DFT results

With r2SCAN, we obtain for half-Heusler MgNiSb a volumetric mass density of 6.19 g/cc, a formation energy ΔEcp relative to the most competing phases of -50 meV atom⁻¹, a cohesive energy per atom of 3.41 eV per atom and a total DOS at the Fermi energy of 0.48 per eV per atom. Calculations on Ho2CuSb4 (Amm2) with r²SCAN+rVV10 yield a volumetric mass density of 7.84 g/cc, a formation energy ΔEcp relative to the most competing phases of 291 meV atom⁻¹ and a total DOS at the Fermi energy of 0.48 per eV per atom.